First-principles data

Ti2NbO5N (space group P21/c) | r2SCAN meta-GGA | crystal density: 5.19 g/cm^3 | formation energy ΔE_cp relative to the most competing phases: 48 meV atom⁻¹ | cohesive energy: 6.70 eV atom⁻¹
Pd5Ga2O8 (space group C2/m) | r2SCAN meta-GGA | crystal density: 7.15 g/cm^3 | formation energy ΔE_cp relative to the most competing phases: 54 meV atom⁻¹ | cohesive energy: 4.27 eV atom⁻¹
Ti3NbN4 (space group R-3m) | r2SCAN meta-GGA | crystal density: 6.21 g/cm^3 | formation energy ΔE_cp relative to the most competing phases: 2 meV atom⁻¹ | cohesive energy: 6.74 eV atom⁻¹ | D(E_F): 0.33 per eV per atom
Ra2Ba4Er3Pa3O18 (space group C2/m) | r2SCAN meta-GGA | crystal density: 8.23 g/cm^3 | formation energy ΔE_cp relative to the most competing phases: -15 meV atom⁻¹
MgHfH4 (space group R-3m) | r2SCAN meta-GGA | crystal density: 6.74 g/cm^3 | formation energy ΔE_cp relative to the most competing phases: 12 meV atom⁻¹ | cohesive energy: 3.33 eV atom⁻¹ | D(E_F): 0.10 per eV per atom
CrO2 (chromium(IV) oxide) (space group I4/m) | r²SCAN+rVV10 | crystal density: 4.06 g/cm^3 | formation energy ΔE_cp relative to the most competing phases: 111 meV atom⁻¹ | cohesive energy: 5.28 eV atom⁻¹ | D(E_F): 0.31 per eV per atom [experimental value: CrO2 (P42/mnm): density 4.9 g/cm³, cohesive energy 5.16 eV per atom]
Tl2SeS (space group Fmmm) | r²SCAN+rVV10 | crystal density: 7.96 g/cm^3 | formation energy ΔE_cp relative to the most competing phases: 4 meV atom⁻¹ | cohesive energy: 2.97 eV atom⁻¹
CaLaAlSi2 (space group Pnma) | DFT (PBEsol) | crystal density: 3.97 g/cm^3 | formation energy ΔE_cp relative to the most competing phases: 87 meV atom⁻¹ | D(E_F): 0.31 per eV per atom
NiGeO3 (space group C2/m) | r²SCAN+U | crystal density: 5.57 g/cm^3 | formation energy ΔE_cp relative to the most competing phases: 36 meV atom⁻¹
Th4C3As (space group R-3m) | r2SCAN meta-GGA | crystal density: 10.13 g/cm^3 | formation energy ΔE_cp relative to the most competing phases: -2 meV atom⁻¹ | cohesive energy: 6.90 eV atom⁻¹ | D(E_F): 0.19 per eV per atom
Zr2BeSi2As2 (space group P-4m2) | DFT (PBEsol) | crystal density: 5.69 g/cm^3 | formation energy ΔE_cp relative to the most competing phases: -12 meV atom⁻¹ | D(E_F): 0.08 per eV per atom
zinc-blende CdSe (space group F-43m) | r²SCAN+rVV10 | crystal density: 5.60 g/cm^3 | cohesive energy: 2.74 eV atom⁻¹ [experimental value: density 5.66 g/cm³ (zinc blende); CdSe (P63mc): cohesive energy 2.46 eV per atom (Born-Haber cycle)]
HfZrNbTe2 (space group I4mm) | r²SCAN+rVV10 | crystal density: 8.46 g/cm^3 | formation energy ΔE_cp relative to the most competing phases: 49 meV atom⁻¹ | cohesive energy: 5.62 eV atom⁻¹ | D(E_F): 0.46 per eV per atom
CaBiO3 (space group R3) | r2SCAN meta-GGA | crystal density: 6.60 g/cm^3 | formation energy ΔE_cp relative to the most competing phases: 20 meV atom⁻¹ | cohesive energy: 4.57 eV atom⁻¹
monoclinic sodium metathioantimonite (space group C2/c) | r2SCAN meta-GGA | crystal density: 3.56 g/cm^3 | formation energy ΔE_cp relative to the most competing phases: -55 meV atom⁻¹ | cohesive energy: 3.19 eV atom⁻¹ [experimental value: NaSbS2 (β, NaCl type, high-temperature modification, Fm-3m): density 3.54 g/cm³ (directly measured, not X-ray density)]
Be2AlVO6 (space group Cm) | r2SCAN meta-GGA | crystal density: 3.77 g/cm^3 | formation energy ΔE_cp relative to the most competing phases: 153 meV atom⁻¹ | cohesive energy: 6.04 eV atom⁻¹
Ca5Ga6O14 (space group Cmc21) | r2SCAN meta-GGA | crystal density: 4.13 g/cm^3 | formation energy ΔE_cp relative to the most competing phases: 2 meV atom⁻¹ | cohesive energy: 5.28 eV atom⁻¹
ZrTi3C4 (space group R-3m) | r2SCAN meta-GGA | crystal density: 5.40 g/cm^3 | formation energy ΔE_cp relative to the most competing phases: 53 meV atom⁻¹ | cohesive energy: 7.21 eV atom⁻¹ | D(E_F): 0.13 per eV per atom
BeZr6Cl12 (space group R-3) | r2SCAN meta-GGA | crystal density: 3.58 g/cm^3 | formation energy ΔE_cp relative to the most competing phases: -31 meV atom⁻¹ | cohesive energy: 4.72 eV atom⁻¹
Li3Y2Zr5N9 (space group R3m) | DFT (PBEsol) | crystal density: 5.80 g/cm^3 | formation energy ΔE_cp relative to the most competing phases: 51 meV atom⁻¹ | D(E_F): 0.14 per eV per atom
Au3SbO4 (space group I-42m) | r2SCAN meta-GGA | crystal density: 9.51 g/cm^3 | formation energy ΔE_cp relative to the most competing phases: 585 meV atom⁻¹ | D(E_F): 0.47 per eV per atom
CsTe2O6 (space group R-3m) | r2SCAN meta-GGA | crystal density: 5.69 g/cm^3 | formation energy ΔE_cp relative to the most competing phases: -99 meV atom⁻¹ | cohesive energy: 3.77 eV atom⁻¹
MgNb4N4 (space group R-3m) | r2SCAN meta-GGA | crystal density: 7.26 g/cm^3 | formation energy ΔE_cp relative to the most competing phases: 111 meV atom⁻¹ | cohesive energy: 6.34 eV atom⁻¹ | D(E_F): 0.15 per eV per atom
TiCuSn (space group P63mc) | r²SCAN+rVV10 | crystal density: 7.25 g/cm^3 | cohesive energy: 4.39 eV atom⁻¹ | D(E_F): 0.396 per eV per atom